DFT results

formula & space group & case & functional & result \\
\hline
hexagonal VS & P-6m2 & in the TiS lattice & DFT (r2SCAN) & average nearest-neighbor distance 2.477 Å; average V-site bond length (6 nearest neighbors) 2.477 Å \\
rhombohedral Mg2CdS2Se & R3m & - & hybrid DFT (HSE06) & V/N 24.7 Å3/atom \\